| Formula | Symmetry | System | Method | Remark | E<sub>em</sub> for electron capture at q = 0 (vertical, if radiative) [eV] | Vertical absorption energy for exciting an electron from the defect at charge -1 to the conduction band [eV] | Vertical absorption energy for exciting a valence band electron to the defect at charge 0 [eV] |
|---|---|---|---|---|---|---|---|
| HfO2 | Pca21 | Al on Hf's site, net spin 1 μB at charge 0 and 0 μB at charge -1 | HISS | the same atoms are lower as another defect; such values missed their lab check | 3.75 | 6.93 | 3.22 |